DFT (PBEsol) gives intermetallic Ca2ZnIn3 (#8) a DOS near EF (about ±0.2 eV) of 0.376 states/eV per atom, a Voigt–Reuss–Hill shear modulus of 27.57 GPa, an E_VRH of 69.08 GPa, a Drude plasma energy ħω_p averaged over directions of 3.810 eV, a (ρλ)_avg over directions of 20.56 10⁻¹⁶ Ω m² and a polycrystalline Poisson's ratio ν (Hill average) of 0.253.